{"compound": "C12H10O2S2", "space_group": "P21/c", "method": "r2SCAN+rVV10", "electric field gradient Vzz at O [×10²¹ V/m²]": -17.1, "ηQ(O)": 0.18, "abs(CQ) for O [MHz]": 10.6, "max. NQR freq. (O) [MHz]": 3.16, "electric field gradient Vzz at S [×10²¹ V/m²]": 16.1, "ηQ(S)": 0.32}
{"compound": "AgCuPuS3", "space_group": "P-1", "method": "r²SCAN", "electric field gradient Vzz at Ag [×10²¹ V/m²]": -5.33, "ηQ(Ag)": 0.62, "electric field gradient Vzz at Cu [×10²¹ V/m²]": 1.69, "ηQ(Cu)": 0.44, "abs(CQ) for Cu [MHz]": 8.98, "max. NQR freq. (Cu) [MHz]": 4.63}
{"compound": "Zr4InAsN2", "space_group": "P-6m2", "method": "r²SCAN", "electric field gradient Vzz at In [×10²¹ V/m²]": -26.0, "ηQ(In)": 0.00, "abs(CQ) for In [MHz]": 486, "max. NQR freq. (In) [MHz]": 80.9, "electric field gradient Vzz at As [×10²¹ V/m²]": -1.05, "ηQ(As)": 0.00}
{"compound": "Ca3Ni4Al4", "space_group": "I-43m", "method": "r²SCAN", "electric field gradient Vzz at Ca [×10²¹ V/m²]": -5.69, "ηQ(Ca)": 0.00, "abs(CQ) for Ca [MHz]": 5.62, "max. NQR freq. (Ca) [MHz]": 1.20, "electric field gradient Vzz at Ni [×10²¹ V/m²]": -0.11, "ηQ(Ni)": 0.00}
{"compound": "Zr3Ru4In", "space_group": "R-3m", "method": "r²SCAN", "electric field gradient Vzz at In [×10²¹ V/m²]": 1.20, "ηQ(In)": 0.00, "abs(CQ) for In [MHz]": 22.3, "max. NQR freq. (In) [MHz]": 3.72}
{"compound": "TlCuFeBr5", "space_group": "C2/c", "method": "r2SCAN+U+rVV10", "electric field gradient Vzz at Fe [×10²¹ V/m²]": 13.4, "ηQ(Fe)": 0.55}
{"compound": "Sc4RuZn3", "space_group": "P4/mmm", "method": "r²SCAN", "electric field gradient Vzz at Ru [×10²¹ V/m²]": 5.39, "ηQ(Ru)": 0.00, "abs(CQ) for Ru [MHz]": 60.0, "max. NQR freq. (Ru) [MHz]": 18.0}
{"compound": "UCu2As2", "space_group": "P-3m1", "method": "r²SCAN", "electric field gradient Vzz at Cu [×10²¹ V/m²]": 0.51, "ηQ(Cu)": 0.00, "abs(CQ) for Cu [MHz]": 2.72, "max. NQR freq. (Cu) [MHz]": 1.36, "electric field gradient Vzz at As [×10²¹ V/m²]": -1.17, "ηQ(As)": 0.00}